Calculated properties

With HSE06@PBE, we obtain for Ca2Si (Fm-3m) a calculated E_g of 1.07 eV. Experiment gives Ca2Si (Pnma) a band gap of 0.9 eV (298 K, from conductivity slope or optical absorption edge, not stated which).